First-principles data

## single H2 molecule in an interstitial position in low-density (5.24 g/cm³) amorphous InGaZnO4, average over sites adjacent to voids
HSE06 (relaxed in HSE06) + transition-state theory with r²SCAN prefactors results
remark: a learned potential made the glass; not checked against measurements
log10 of the lowest-barrier hop's rate per second (charge 0, H2 moves to another place, at 100 °C): -2.0
log10 of the lowest-barrier hop's rate per second (charge 0, H2 moves to another place, at 250 °C): 1.8
log10 of the lowest-barrier hop's rate per second (charge 0, H2 moves to another place, at 400 °C): 4.0